First-principles data

HfO2 (polar orthorhombic Pca2₁) doped with Sr on 6.25% of the cation sublattice and charge-balanced by vacancies on 3.12% of O sites, (111) film at -2% biaxial strain, one quasi-random Hf30Sr2O62 cell, single domain, axis 1 the long one and 3 along the polarization as counted from fluorite
functional: PBEsol
remark: not checked against measurements
piezoelectric tensor component e33: -1.55 C m⁻²
piezoelectric tensor component e31: -0.70 C m⁻²
piezoelectric tensor component e32: -1.64 C m⁻²
piezoelectric tensor component e15: -0.08 C m⁻²
piezoelectric tensor component e24: 0.61 C m⁻²

OH-terminated amorphous Al2O3 (7.2 OH nm⁻²), reaction O-H* + Mo(NtBu)2(NMe2)2 → O-Mo(NtBu)2(NMe2)* + HNMe2 (Mo(NtBu)2(NMe2)2 = bis(tert-butylimido)bis(dimethylamido)molybdenum) at a full inhibitor layer of bis(dimethylamino)dimethylsilane (bound by SiMe2(NMe2)2 + H* → SiC4H12N* + C2H7N; 1.8 per nm²), 1.11 nm² cell, gas at 10 Pa
functional: transition-state theory on rev-vdW-DF2//r2SCAN+rVV10
remark: not checked against measurements; an unconfirmed saddle; crowded by its periodic images; one patch of a glass that a learned potential made; the separated products may be too high; the slab has a lower form; with estimated vibrations
log10 of the net rate per site in s⁻¹ at 150 °C, for this reaction in the absence of competing ones: -16.0
log10 of the net rate per site in s⁻¹ at 250 °C, for this reaction in the absence of competing ones: -14.2
log10 of the net rate per site in s⁻¹ at 350 °C, for this reaction in the absence of competing ones: -12.9

amorphous mixed oxide of indium, gallium and zinc in the atomic proportions 1:3:2, Zn atom (bonded to 4 O; 3.76 Å from the defect) at interstitial H (charge +1; as a hydroxyl; nearest metals Ga at 2.5 Å, In at 2.6 Å, Zn at 2.7 Å, Ga at 2.9 Å and Ga at 3.3 Å)
functional: HSE06 on r2SCAN geometries
remark: such values missed their lab check; a learned potential made the glass; the sign means little, as η is near 1
⁶⁷Zn C_Q: -11.6 MHz

β-Si3N4(0001) with 6.0 OH and 6.0 NH per nm², carrying the product of Mo(CO)6 → Mo(CO)5* + CO, reaction Mo(CO)5* + H2 → Mo(CO)5(H2) (which leaves the surface), 1.50 nm² cell
functional: HSE06-D3(BJ)//r2SCAN+rVV10
remark: not checked against measurements; the slab has a lower form
energy of the adsorbed products relative to the separated reactants: -0.03 eV
reaction energy between isolated reactants and isolated products: 0.57 eV
energy cost of desorbing the volatile by-product: 0.60 eV

ZnInGaO4 (space group R3m), Co on Zn's site
functional: HSE06
d_NN(Co–O) at q = +2: 1.81 angstrom
displacement of Co from the lattice site in charge state +2: 0.02 angstrom
d_NN(Co–O) at q = +1: 1.86 angstrom
displacement of Co from the lattice site in charge state +1: 0.10 angstrom
d_NN(Co–O) at q = 0: 2.00 angstrom
displacement of Co from the lattice site in charge state 0: 0.07 angstrom

orthorhombic Si2N2O (space group Cmc21), Zn substituting for Si, charge -1, spin 1/2, about C1 symmetry
functional: PBEsol on HSE06 geometries
net unpaired spin on all nitrogen atoms combined: 0.84 electrons
net unpaired spin on all oxygen atoms combined: 0.09 electrons
net unpaired spin on all silicon atoms combined: 0.02 electrons
net unpaired spin on all zinc atoms combined: 0.05 electrons

the aqueous cleavage of the Ti-O bond of Ti(OH)3-OTi(OH)3 (a cluster model of TiO2) by H2PO4⁻, 3 further explicit waters, etchant at 1 mol/L, an alternative to the lowest path found, a path on which the metal first binds the new group
functional: ωB97M-V/C-PCM//B3LYP-D4
remark: this method missed its lab check; the metal has fewer neighbors than in many solids, so may react far more easily than its film; the metal may hold too few waters; ωB97M-V's barriers on metals are below measured ones; forms with a further bridge, which can be much lower, were left out
overall free-energy barrier ΔG‡ (25 °C, largest climb from the reactants or any earlier minimum): 70.2 kJ/mol

uncovered (110) face of tungsten, Mo atom (in F4Mo; bonded to 4 F, and to W of the surface) of reacted MoF6 (split into F4Mo (on W) and 2 × F (on W)), coverage 0.88 per nm²
functional: RPBE ΔSCF on r2SCAN+rVV10 geometries
remark: not checked against measurements; other products may be lower; less sure for a transition metal in a compound
XPS chemical shift of Mo 3d5/2 vs. Mo bonded to 6 F in MoF6(g) (adsorbate-free surface work function added): -9.47 eV